First-principles data

## hydroxylated m-HfO2(-111) with terminal and bridging OH coverages of 2.3 and 2.3 nm⁻², surface Hf atom (bonded to 6 O, and to N of the adsorbate; 1.7 Å below the adsorbate-free surface's top heavy atom) beside the adsorbed product of the step O-Hf(NEtMe)3* + H2O → O-Hf(NEtMe)2(OH)* + HNEtMe (earlier: Hf(NEtMe)4 binds at O-H and loses NEtMe as HNEtMe), coverage 0.76 per nm²
r²SCAN+rVV10 results
remark: the product may have lower forms
distance from Hf to its nearest bonded O neighbour: 2.09 Å
longest Hf–O bond length: 2.28 Å
substrate–adsorbate bond distance d(Hf–N): 2.40 Å